DFT results

As2Cu (1 1 -2) (P21/c) by DFT-r2SCAN -> E_surf 0.55 J/m2
Al2LaMn2 (I4/mmm) by DFT-r2SCAN -> magnetization M 0.00 μB per atom